Calculations on Pb2ScSbO6 in P4/mmm (+2.4% biaxial strain parallel to (100)) with r2SCAN yield a c lattice constant of 4.170 Å, a crystal density of 8.156 g/cc, an average distance from each atom to its closest neighbor of 2.164 Å, a shortest bond length from Sc to its first coordination sphere of 2.085 Å, a maximum first-shell Sc–neighbour separation r_max of 2.116 Å and a lattice strain Δd/d0 of the (100) planes of -1.731 %.
Calculations on InTi in P4/mmm with PW91 yield a density of electronic states g(E) within roughly 0.2 eV on either side of the Fermi level of 0.845 states/eV per atom and an average vF of 3.532 10⁵ m/s.